## zircon-type ZrSiO₄, complex formed by a zirconium monovacancy and substitutional fluorine on the oxygen site, charge 0, spin 1/2, about C1 symmetry, nucleus: Zr with 8 O at 2.13 to 2.28 Å, 4.16 Å from the atom with the most spin
PBEsol on HSE06 geometries results
remark: this charge is never the stable one
quadrupole coupling eQVzz/h of ⁹¹Zr: -15.1 MHz
net spin on the atom (in its Voronoi cell): 0.000 electrons

## substrate-free HfO₂ film 6 cation layers thick, cut parallel to the (001) plane of the monoclinic P21/c crystal, 2×1 cell, bare, doped with 2 Lu for Hf and 1 O vacancy per 53 Å² cell, dopants in the outermost cation layer
r²SCAN+rVV10 results
remark: not checked against measurements
mean effective coordination number of Lu: 4.55
mean bond length of Lu: 2.147 Å
mean Bader charge of Lu: 2.09 e
shortest distance from Lu to Lu: 4.11 Å
shortest distance from Lu to O vacancy: 2.33 Å
mean change in the bond vectors far from the dopants: 0.02 Å

## a perfect crystal of fcc Cu, pulled normal to (221) at 0 K with the lateral lattice held and no shear, in its smallest cell, which allows no slip, tension positive
RPBE results
normal stress (at 30% strain): 17.0 GPa
normal stress (at 33% strain): 16.4 GPa

## hydroxylated ZnO(101̄0) surface of wurtzite with 3.0 terminal OH, 3.0 bridging OH and 3.0 H₂O molecules per nm², adsorbed product of the step O-H* + AlMe2(OiPr) → O-AlMe(OiPr)* + CH4, coverage 0.75 per nm²
r²SCAN on r²SCAN+rVV10 geometries results
remark: the product may have lower forms
shift of the vacuum level by the adsorbate (relative to the adsorbate-free surface): 0.11 eV

## amorphous indium gallium zinc oxide with an atomic ratio of In:Ga:Zn = 1:2:1, H atom (of a hydroxyl; nearest O at 0.974 and 1.70 Å; its O has Zn at 1.98 Å (which has 4 O), Zn at 2.07 Å (4 O)) at interstitial H (charge -1; as a hydroxyl; nearest metals Zn at 2.5 Å, Zn at 2.5 Å, Ga at 2.6 Å, Ga at 2.6 Å and Ga at 2.9 Å)
HSE06 on r²SCAN geometries results
remark: such values missed their lab check, which had only other elements; a learned potential made the glass; metals trap two of the electrons, and in HSE06 such forms are almost never as stable as charge +1; includes a lasting rearrangement of the glass
quadrupole coupling C_Q of ²H: 0.257 MHz
field-gradient asymmetry η: 0.04

## bare, distorted (100) surface of cubic TaN, C atom (bonded to 3 H and N; one of 4 alike) of intact adsorbed Hf(NEtMe)4, coverage 0.65 per nm²
RPBE ΔSCF on r²SCAN+rVV10 geometries results
remark: its lab check passed, but had no case like this; the thin slab distorts; the surface is metastable, as it has a lower form; the slab is probably too thin, so it may be 0.4 eV off; the hole is probably overscreened in this small cell
core-level C 1s binding energy (from the Fermi level, calibrated to one measured line): 286.16 eV

## a-GaZnO (Ga:Zn = 1:1), Zn atom (with a share of the trapped electrons; neighbours O at 1.94 and 1.98 Å; nearest metal Zn at 2.58 Å; 2.56 Å from the defect) at an O vacancy holding one H (charge -1; as H on metal; the missing O was bonded to 1 Ga and 3 Zn; nearest metals Ga at 1.8 Å, Zn at 2.6 Å, Zn at 2.6 Å, Zn at 2.7 Å and Ga at 2.8 Å)
r2SCAN results
remark: a learned potential made the glass; metals trap two of the electrons; includes a lasting rearrangement of the glass
gain of s electrons in the atom's sphere (relative to the same atom without the defect): 0.08

## O vacancy with added NH near the interface of SiO2 on Si0.5Ge0.5(001) strained to Si, 0.3 Å into the Si0.5Ge0.5 from interface 1
HISS results
remark: one site in one model; not checked against measurements
binding energy (positive if bound) relative to a free NH radical (charge 0 before and after): 6.29 eV
binding energy (positive if bound) relative to a free NH radical (Fermi level at the VBM of Si0.5Ge0.5): 6.29 eV
binding energy (positive if bound) relative to a free NH radical (Fermi level at mid-gap of Si0.5Ge0.5): 6.29 eV
binding energy (positive if bound) relative to a free NH radical (Fermi level at the CBM of Si0.5Ge0.5): 6.29 eV

## F-terminated Si(100)-(2×1) (one F per dimer atom), N atom (in C8H24N4Ta; bonded to 2 C and Ta; N-C 1.44 to 1.45 Å, N-Ta 2.04 Å; one of 2 alike) of reacted Ta(NMe2)5 (split into C8H24FN4Ta (with F from the slab, with no bond to the surface) and C2H6N (on Si)), coverage 0.85 per nm²
PBEsol ΔSCF on r²SCAN+rVV10 geometries results
remark: its lab check passed, but had no case like this; other products may be lower
core-level N 1s binding energy (from the vacuum level of the adsorbate-free surface, calibrated to one measured line): 403.28 eV

## monoclinic HfO2 (P21/c), C on O's site next to Sn on Hf's site, charge +1, spin 1/2, on the O site with 3 Hf at a mean 2.08 Å, about C1 symmetry, nucleus: O with 4 Hf at 2.11 to 2.25 Å, 2.7 Å from the atom with the most spin
HSE06 results
remark: this charge is never the stable one
isotropic ¹⁷O hyperfine coupling a: -9.63 MHz
axial ¹⁷O hyperfine coupling b (A∥ = a + 2b): -2.92 MHz
quadrupole coupling eQVzz/h of ¹⁷O: -0.79 MHz
field-gradient asymmetry η: 0.55
net spin on the atom (in its Voronoi cell): 0.020 electrons
net s spin on the atom (in its PAW sphere): 0.001 electrons

## cyclopentadienyl complex [HfCp(N(CH₃)₂)3] on the (Hf,N)-terminated HfN(100) facet
r²SCAN+rVV10//rev-vdW-DF2 results
remark: the same calculation in rev-vdW-DF2 missed its lab check; some starts fell apart, so it may be short-lived
formation energy (against Hf(N(CH3)2)3Cp(g)): -2.99 eV
formation energy (against Hf(s), CH4(g), NH3(g) and H2(g)): 7.38 eV

## aqueous conversion of [Ba(C2H4O7P2)(H2O)4]²⁻ (distorted capped trigonal prismatic, singlet, ligand bound by 3 phosphoryl O, protonated at alcohol O) to [Ba(C2H5O7P2)(OH)(H2O)5]²⁻ (dodecahedral, singlet, ligand bound by 2 phosphoryl O, protonated at alcohol O and phosphoryl O), balanced by liquid water; ligand, in any protonation state: 1-hydroxyethane-1,1-diphosphonate
r²SCAN-D4/SMD//B3LYP-D4 with no outer waters results
remark: not checked against measurements
standard Gibbs energy change at 25 °C: 10.6 kJ/mol

## a-HfO₂ on a-SiO₂, O atom (bonded to 1 O at 1.44 Å and 2 Hf at 2.14 Å; 2.5 Å from the defect's centre; 1.0 Å into the amorphous HfO2 from the interface) at interstitial O (charge 0; 0.7 Å into the amorphous SiO2 from the interface) in a stack
r²SCAN ΔSCF on HSE06 geometries results
remark: atoms' shifts narrowly missed their lab check; one small model of the interface; includes a wider rearrangement of the stack; atoms move off their sites
core-level O 1s binding-energy shift (relative to the same atom without the defect): 1.67 eV

## reaction Ru(dmpd)2* → Ru(CH3C(CH)CHC(CH2)CH3)(dmpd)* + H* on Ru(10-15) precovered with 1.2 dmpd per nm², 1.69 nm² cell, dmpd: 2,4-dimethylpentadienyl
harmonic transition-state theory on r²SCAN+rVV10//rev-vdW-DF2 results
remark: the same calculation in rev-vdW-DF2 missed its lab check on clean surfaces' barriers; an adsorbed state may be short-lived; may be too fast, as any rise to the separated fragments isn't counted
log10 of the forward rate constant in s⁻¹ (200 °C): 11.1
log10 of the forward rate constant in s⁻¹ (300 °C): 11.5
log10 of the forward rate constant in s⁻¹ (400 °C): 11.7

## wurtzite AlN (P63mc), B on Al's site next to Hf on Al's site, charge -1
r2SCAN results
remark: the ground state's spin is unsure
Bader charge of N (one atom 1.5 Å from the defect's centre): -2.12 e
Bader charge of Al (one atom 2.3 Å from the defect's centre): 2.39 e
Bader charge of N (mean over 2 atoms 2.3 Å from the defect's centre): -2.21 e
Bader charge of N (mean over 2 atoms 2.4 Å from the defect's centre): -2.33 e
Bader charge of Al (one atom 2.7 Å from the defect's centre): 2.39 e
Bader charge of Al (one atom 2.9 Å from the defect's centre): 2.39 e

## Nb on Hf's site near the interface of amorphous HfO2 on amorphous InGaZn4O7, 0.8 Å into the amorphous HfO2 from interface 1, at a site bonded to 5 O
HSE06 results
remark: one site in one model; shallow levels aren't counted; includes a wider rearrangement of the stack
stable charge across the gap of amorphous InGaZn4O7: 1 e

## gas-phase dissociation ScCl3(PMe3)⁺ → ScCl3⁺ + PMe3
ωB97M-V//ωB97X-D3(BJ) results
remark: not checked against measurements
dissociation energy at 0 K: 3.58 eV

## surface reaction CoH(PF₃)₄* + H* ⟶ Co(PF₃)₄* + H₂* over Si-terminated CoSi₂(111) with 8.1 nm⁻² of preadsorbed H, 1.49 nm² cell
rev-vdW-DF2 results
remark: this method missed its lab check on clean surfaces' barriers; the layer has a lower arrangement that the search missed; the clean surface's cell may differ in width; the clean surface's value is doubtful; further bonds break past the saddle
energy of the transition state less that on the clean surface, both relative to the gas: -0.61 eV

## regular Si-Si bond with added H and OH near the interface of SiO2 on Si(001) (model 3), 1.6 Å into the Si from interface 1
HISS results
remark: one site in one model; one charge is only metastable; a lower structure may be missing; its rebonding leaves an atom further out short of a bond; its depth differs with its charge; the same calculation in HSE06 missed its lab check
transition level above valence band of Si (+1/0): -0.08 eV

## adsorbed CH₄ on the Al/Cu-terminated (001) facet of the η2 phase of CuAl (lattice parameters a > c > b)
rev-vdW-DF2 results
remark: this method missed its lab check on binding energies
harmonic free energy of adsorption at 10 Pa (200 °C): 0.64 eV
harmonic free energy of adsorption at 10 Pa (300 °C): 0.79 eV
harmonic free energy of adsorption at 10 Pa (400 °C): 0.93 eV

## cubic boron arsenide (No. 216), substitutional nickel on the boron site, net spin 3 μB at charge 0 and 2 μB at charge -1
DD-r²SCAN + one-dimensional multiphonon theory with HSE06 coupling results
remark: the carrier changes its orbital on the way; from an extrapolated curve; other routes probably dominate; such values missed their lab check badly, and real capture can be far faster
direct multiphonon capture cross-section at 300 K (hole capture at charge -1): 7.7e-20 cm²

## bare tetragonal W2N(001), of the β-Mo2N type, ordered monolayer of the amine C12H27N (R-NH2 → RNH2*, R = dodecyl), 3.64 molecules per nm², 2 per cell
optB88-vdW on rev-vdW-DF2 geometries results
remark: not checked against measurements; the uncoated surface has a lower, rebuilt form
reaction energy per molecule (from the uncoated surface and the gas, negative if favourable): -2.72 eV

## additional iridium atom in the amorphous Y₂O₃ matrix, charge +1, mean over cells' lowest sites
r2SCAN results
remark: this method missed its lab check; a learned potential made the glass
distance from Ir to its nearest atom: 2.01 Å

## gaseous Al(acac)2, name: bis(acetylacetonato)aluminium
G0W0@ωB97X-D3(BJ)//ωB97X-D3(BJ) results
remark: not checked against measurements
binding energy of occupied level 7 (counted from the highest, with levels of like energy grouped): 11.2 eV
binding energy of occupied level 8 (counted from the highest, with levels of like energy grouped): 11.4 eV
binding energy of occupied level 9 (counted from the highest, with levels of like energy grouped): 11.8 eV
binding energy of occupied level 10 (counted from the highest, with levels of like energy grouped): 12.0 eV
binding energy of occupied level 11 (counted from the highest, with levels of like energy grouped): 12.4 eV
binding energy of occupied level 12 (counted from the highest, with levels of like energy grouped): 12.7 eV